First-principles data

compound, symmetry, system, theory, remark, result
Nb (niobium), "Im-3m, no. 229", "substitutional-interstitial Ti-O pair (Ti on the Nb site), supercell of 108 sites, pair distance 2.15 Å, 4 shared host neighbours, O with 5 neighbouring Nb", r2SCAN, -, shortest O-Nb distance 2.06 Å
bare rutile GeO2(110), -, "ordered monolayer of the thiol C10H5F17S (R-SH → RS* + H*, R = 1H,1H,2H,2H-perfluorodecyl, H* on a surface anion), 3.74 molecules per nm², 2 per cell", r2SCAN+rVV10 on rev-vdW-DF2 geometries, not checked against measurements; sensitive to the slab's thickness, "reaction energy per molecule (from the uncoated surface and the gas, negative if favourable) -2.19 eV"
Ir(111) with a quarter monolayer of O adsorbed at fcc hollows in a (2×2) pattern, -, "I atom (bonded to Ti, and to Ir of the surface) of intact adsorbed TiI4, coverage 0.98 × 10¹⁴ cm⁻²", r2SCAN ΔSCF on r2SCAN+rVV10 geometries, "its lab check passed, but had no case like this; at best metastable, as a reacted form is lower; a bond of the surface opens", "core-level I 3d5/2 binding energy (from the Fermi level, calibrated to one measured line) 618.77 eV"
N_O near the a-Al2O3/a-InGaZnO4 interface, -, "mixed Al/Ga/In coordination (1/1/1), 0.6 Å inside a-InGaZnO4 from interface 2", HSE06, one site in one model, "net spin moment (charge state +1) 0.00 μB; length of the N atom's shortest bond, to O (charge state +1) 1.545 Å; intrinsic atomic orbital (IAO) charge of the N atom (charge state +1) -0.60 e"
ZB indium phosphide, -, "interstitial phosphorus (P_i), net spin moment: 0 μB for charge +1, 1 μB for charge 0", HISS, a lower electronic state was found; from an extrapolated curve; such values missed their lab check, "relaxation energy (charge 0, from the geometry of charge +1) 1.17 eV"
"Al0.75Sc0.25N in the flat-layer P6_3/mmc-type hexagonal structure (planarity imposed), with Mg on 2.08% and Zr on 2.08% of cation sites", -, "0 GPa, Al34Sc12ZrMgN48 quasirandom supercell, single configuration", HSE06 on r2SCAN+rVV10 geometries, not checked against measurements, energy relative to the wurtzite phase 101.1 meV per formula unit
HfO2 (hafnium oxide), "Pca2_1, no. 29", "complex of a magnesium dopant on a hafnium site and an yttrium dopant on a hafnium site (MgHf–YHf), lowest formation energy configuration for each q", HSE06, the pair may not be bound; not checked against measurements, "relaxation volume (charge -3, Fermi level at the valence band top) 10.6 Å³; relaxation volume (charge -3, Fermi level at the conduction band bottom) 6.4 Å³; slope of the formation energy with tensile biaxial strain in the (001) plane (charge -3, Fermi level at the valence band top) -177 meV/%; slope of the formation energy with tensile strain under uniaxial stress along [100] (charge -3, Fermi level at the valence band top) 4 meV/%"
WN (tungsten mononitride), "Pm-3m, no. 221", interstitial iron (Fe_i) diffusion, optB86b-vdW on r2SCAN geometries, not checked against measurements; a lower path may be missing, migration barrier (in all three dimensions) 6.61 eV; solution energy at the highest saddle (against bulk Fe) 7.00 eV
reaction Ru(Me-amd)2(CO)2* → Ru(Me-amd)(CO)2* + Me-amd* on Ru(10-15) precovered with 5.9 NH per nm², -, "1.69 nm² cell, Me-amd: N,N'-dimethylacetamidinate", RPBE//rev-vdW-DF2, "the layer rearranges into a higher form than its reference, and a lower one may exist; the search may have missed a lower arrangement of the layer", "energy of the transition state relative to the gas-phase reactant 1.39 eV; energy of the transition state less that on the clean surface, both relative to the gas 3.23 eV"
"Co(CO)3(NO)* → Co(CO)3* + NO* over CoAl(110) terminated by Al and Co, CH3CH(CH2)CH3 precoverage 2.2 nm⁻²", -, in-plane cell area 0.91 nm², harmonic transition-state theory on r2SCAN+rVV10//rev-vdW-DF2, "the same calculation in rev-vdW-DF2 missed its lab check on clean surfaces' barriers; the layer rearranges into a higher form than its reference, and a lower one may exist; the barrier may be far too high, as the top wasn't joined to the reactant; no saddle, as the path falls straight to the products; the slab's lower magnetic state isn't used; may be too fast, as any rise to the separated fragments isn't counted", "log10 of the reaction probability per collision from the gas (300 °C, if the layer doesn't block it) 0.0"
2H-CdSe (P6₃mc) doped with Br at 6.25% of the Se sites (1.1×10²¹ Br per cm³), -, "periodically repeated neutral impurity, at the pure host's r2SCAN+rVV10 lattice constants, SOC not included", r2SCAN, not checked against measurements, number of free electrons per dopant 1
m-zirconia, -, "silver dopant on a zirconium site (AgZr), net spin moment: 1 μB for charge 0, 0 μB for charge -1", HISS, "one charge is never the lowest (negative U); the same atoms are lower as another defect; the host also self-traps holes; from an extrapolated curve; such barriers missed their lab check, and real ones can be far lower", classical capture barrier from the configuration-coordinate curves (hole capture at charge -1) 0.01 eV